- MnAl₂(131) surface (space group No. 63), outermost layer MnAl₂, subsurface MnAl₂: r²SCAN direction-averaged surface stress (tensile positive) 1.6 N/m
- Ca₅Si₃(101) surface (space group No. 140), outermost layer half a plane of Ca, subsurface Ca and Si: r²SCAN direction-averaged surface stress (tensile positive) 0.6 N/m